Calculated properties

Crystal, Symmetry, Method, Result
orthorhombic Hf5Ga6, Cmmm, r²SCAN, DOS at E_F with SOC 0.45 per eV per atom
monoclinic Ta4Cr2C3P3, C2/c, r²SCAN, DOS at E_F with SOC 0.31 per eV per atom; binding energy per atom relative to free atoms (SOC included) 6.46 eV per atom
monoclinic Ag4SbTe2, C2, r2SCAN+rVV10, DOS at E_F with SOC 0.28 per eV per atom
rhombohedral Rb4Pu3HfS8, R-3m, r2SCAN+rVV10, DOS at E_F with SOC 0.79 per eV per atom
tetragonal Pd14SnTe, P4/mmm, r²SCAN, DOS at E_F with SOC 0.77 per eV per atom
orthorhombic La5Pd2Au2, Cmce, r²SCAN, DOS at E_F with SOC 0.99 per eV per atom
tetragonal FePd6Bi, P4/mmm, r²SCAN, DOS at E_F with SOC 0.43 per eV per atom
tetragonal LaMgSn2, I-42m, r²SCAN, DOS at E_F with SOC 0.16 per eV per atom
monoclinic Sc4Ta2C3S3, C2/c, r²SCAN, DOS at E_F with SOC 0.37 per eV per atom; binding energy per atom relative to free atoms (SOC included) 6.62 eV per atom
orthorhombic PuCu6Al6, Immm, r²SCAN, DOS at E_F with SOC 0.35 per eV per atom
hexagonal EuGaSn, P6_3/mmc, r²SCAN, DOS at E_F with SOC 0.34 per eV per atom
tetragonal Hf2Ga, I4/mcm, r²SCAN, DOS at E_F with SOC 0.85 per eV per atom
rhombohedral Rb2BiCu3F12, R-3m, r²SCAN, DOS at E_F with SOC 0.06 per eV per atom
orthorhombic La2PdAu3, Pmm2, r²SCAN, DOS at E_F with SOC 0.64 per eV per atom
tetragonal CaPdSn3, I4mm, r²SCAN, DOS at E_F with SOC 0.29 per eV per atom
tetragonal Sc5SnSe4, I4/m, r²SCAN, DOS at E_F with SOC 0.48 per eV per atom